First-principles data

With RPBE//rev-vdW-DF2, we obtain for the surface reaction SiH4(ads) + Cl(ads) → SiH3(ads) + HCl(ads) on Mo(321) bearing 7.2 preadsorbed Cl per nm² (1.11 nm² of surface per periodic cell) (remark: not checked against measurements; an adsorbed state may be short-lived; it may split as it lands) a ΔE_rxn (species adsorbed separately) of 0.01 eV.
Calculations on the reaction SiH2* → SiH* + H* (decomposition of an adsorbed fragment; the group's H moves to a surface Si atom that is two bonds from its site) bridging the two atoms of one dimer (Si and Si) on otherwise clean Si0.5Ge0.5(001)-(2×1) strained to the Si lattice constant (−2.0%) (cell cross-section 2.36 nm² parallel to the surface) with r2SCAN+rVV10 (remark: not checked against measurements; one random arrangement of the alloy; the path was followed in a higher electronic state) yield a reaction energy ΔE of 0.08 eV.
With rev-vdW-DF2, we obtain for OH* → H* + O* on Ir(100) (remark: not checked against measurements) a ΔE_rxn (species adsorbed separately) of 0.02 eV.
Calculations on the fragmentation of surface-bound SiHN(C(CH3)(NCH(CH3)2))(CH(CH3)2) into the adsorbates N,N'-diisopropylacetamidinate and SiH on the cobalt/silicon-terminated (110) face of CoSi2 (iPr-amd: N,N'-diisopropylacetamidinate) with r2SCAN+rVV10//rev-vdW-DF2 (remark: not checked against measurements) yield a ΔE_rxn (species adsorbed separately) of -0.72 eV.